First-principles data

w-Al0.67Sc0.33N(0001) capacitor (Pt(111) electrodes, shorted, V = 0), 8 cation planes thick, ordered alloy with zigzag chains of the rarer cation, fcc Pt strained to fit the film, single domain, with 1/3 O added for each outermost cation at its top interface, polarized away from the top interface, planes counted from the interface that the polarization points away from / r²SCAN+rVV10 (remark: not checked against measurements; an interface reacted) / LDOS at EF (cation plane 7) 0.0095 per eV per cation / LDOS at EF (cation plane 8) 0.018 per eV per cation
N diffusing along the Cu(111)/TiN(111) CSL interface (Ti termination), 4:3 coincidence cell, rotation angle 30°, TiN strained by -2.4% and -2.4% / DFT-PBEsol (remark: the same calculation in r2SCAN missed its lab check; an idealized interface) / energy penalty for substitutional occupancy by N relative to its most stable state there 0.84 eV / relative energy of interstitial N, referenced to the most stable N state there 0.00 eV
baddeleyite-type HfO2, Nb_Hf–Y_Hf pair, charge +1, spin 1/2, about C1 symmetry, nucleus: Hf with 7 O at 2.03 to 2.29 Å, 2.14 Å from the atom with the most spin / DFT-HSE06 / net spin within the atom's Voronoi cell -0.014 electrons / PAW-sphere s spin population of the atom -0.001 electrons / spin-up minus spin-down p occupation in the atom's PAW sphere -0.001 electrons / integrated d spin density inside the atomic PAW sphere -0.014 electrons
polar orthorhombic (Pca21) Hf0.5Zr0.5O2 with Ge on 6.25% of the cation sites and Ti on 6.25% of the cation sites, stress-free, one quasi-random Hf14Zr14Ge2Ti2O64 cell, uniform polarization reversal with oxygen crossing the cation planes, through Pbcm / r²SCAN+rVV10 / average displacement of the anions with respect to the cations 0.820 Å / anion effective charge Z_eff averaged over its displacement -2.04 e
outward diffusion of O at the Ru(10-11) surface, 1.5 O atoms/nm², from its most stable site up to 2.15 Å deep to that on the surface / r²SCAN+rVV10 + harmonic transition-state theory on rescaled rev-vdW-DF2 geometries and vibrations (remark: the same calculation in rev-vdW-DF2 missed its lab check) / log₁₀ rate constant (s⁻¹) at 200 °C 12.8 / log₁₀ rate constant (s⁻¹) at 300 °C 12.9 / log₁₀ rate constant (s⁻¹) at 400 °C 13.0
the reaction Hf(N(CH3)2)3(NH3)(Cp)* → Hf(N(CH3)2)3(NH2)(Cp)* + H* on Hf/N-terminated HfN(100) / optB88-vdW//rev-vdW-DF2 (remark: the same calculation in rev-vdW-DF2 missed its lab check; a much lower path may exist) / reaction barrier measured from the adsorbed reactant 1.67 eV
gas-phase formation of Si(CH2CH3)2(CH3)2 and Zn(C2H5)(CH3) from Si(CH2CH3)(CH3)3 and Zn(C2H5)2 via ligand exchange / PBE0-D3(BJ)//ωB97X-D3(BJ) (remark: not checked against measurements) / ΔH‡ (298 K, singlet path, vs. separated reactants) 197.4 kJ/mol
single F-for-S substitution in a freestanding 2H-WS2 monolayer strained in plane to εxx = εyy = +4% / DFT-HSE06 (remark: not checked against measurements) / E_f(q=0), references F2 gas and α-S 0.14 eV